Calculated properties

Crystal; Theory; Result
Pd(100)|NiO|NiO|NiO at +2% strain; VASP (PBE+U); "WF 3.79 eV; ordering energy 71.5 meV; ideal work of separation 0.829 J/m²"
Au(100)|NiO|MgO at +1% strain; our DFT code (r²SCAN); "WF 2.96 eV; ordering energy 109 meV; in-plane stress of the film 6.62 N/m; ideal work of separation 0.769 J/m²"
Pd(100)|MgO|NiO|MgO at −0.7% strain; VASP (PBE+U); "WF 3.49 eV; ordering energy 80.6 meV; ideal work of separation 0.678 J/m²"
Pt(100)|NiO|MgO at −0.4% strain; our DFT code (r²SCAN); "WF 3.16 eV; ordering energy 142 meV; in-plane stress of the film -8.29 N/m; ideal work of separation 1.16 J/m²"
Ag(100)|NiO|NiO|MgO at +0.6% strain; VASP (PBE+U); "WF 2.94 eV; ordering energy 48.5 meV; ideal work of separation 0.468 J/m²"
MnO/MgO/Au(100) under 2% compressive strain; VASP (PBE+U); "WF 3.72 eV; ordering energy -94.0 meV; in-plane stress of the film -7.61 N/m; ideal work of separation 0.839 J/m²"
Ag(100)|NiO|NiO|NiO at +0.2% strain; our DFT code (r²SCAN); "WF 3.81 eV; ordering energy 131 meV; in-plane stress of the film 5.90 N/m; ideal work of separation 0.979 J/m²"
Ir/Co₁/Ni₃/Co₁/Rh₁/Zn₁ stack under −2.5% strain; Quantum ESPRESSO (ultrasoft); WF 4.59 eV